Compound  Symmetry  Functional  Logarithmic derivative of the magnetic moment with respect to volume  Modulus of hydrostatic compression [GPa]
Rh₂NiCo  I4̄m2  DFT (r2SCAN)  0.54  226
TaVAl  Imma  DFT (r2SCAN)  10.3  170
Au₄TiMg₃  Pmmm  DFT (r2SCAN)  0.58  102
trirutile Ta₂CrO₆  P4₂/mnm  r2SCAN+U  0.21  166
FeRh2Se4  Cm  DFT (r2SCAN)  0.44  91.7
AlLaCa₂N  P4/mmm  DFT (r2SCAN)  -1.30  57.6
CuRu₃Y₂  R3̄m  DFT (r2SCAN)  6.20  146
Ca₅Ba₆  Immm  DFT (r2SCAN)  0.37  10.4